DFT results

We ran r²SCAN+U shifted to the HSE06 gap on MgFeCr4O8 (Cm) and found that its n_∞ is 2.11, its electronic dielectric constant is 4.45, its real part of the complex refractive index at 589 nm is 2.18, its Abbe's number is 17, its photon energy at which the direct absorption coefficient reaches 1 μm⁻¹ is 2.86 eV and its calculated absorption onset energy minus bandgap is 0.05 eV.
When C34H35N3O2 (P1) is calculated with r²SCAN+rVV10, the average volume per atom is 8.8 Å³ per atom.
We ran r²SCAN+U+rVV10 on KNaWCl6 (P-31c) and found that its formation energy from the elements is -1.55 eV/atom.
We ran DFT-r2SCAN on Mg6Ir2Pt (P-3m1) and found that its average Bader volume of Mg is 6.0 Å³, its average Bader volume of Ir is 41.9 Å³ and its average Bader volume of Pt is 28.9 Å³.
We ran DFT-r2SCAN on Mg8In (I4/mmm) and found that its shear modulus is 23.8 GPa, its modulus of elasticity in tension is 60.1 GPa, its Poisson ratio (ν) is 0.26, its density ρ is 2.54 g/cm3, its inverse volume compressibility is 41.7 GPa and its A^U is 0.16.
When ScMgPtAu (F-43m) is calculated with DFT-r2SCAN, the density of states at the Fermi level is 0.45 per eV per atom.
We ran DFT-r2SCAN on La2FeZnC (P4/mmm) and found that its Drude plasma energy ħΩ_p is 2.58 eV, its rms band velocity at the Fermi level is 2.82 ×10⁵ m/s, its ρ·λ is 24.6 ×10⁻¹⁶ Ω m², its smallest principal plasma frequency is 1.95 eV, its ω_p,max is 2.84 eV and its resistivity scaling figure of merit ρλ for the best axis is 20.9 ×10⁻¹⁶ Ω m².
We ran DFT-r2SCAN on Cs3MnH6 (Fm-3m) and found that its magnetic moment on the manganese atom is 3.00 Bohr magnetons.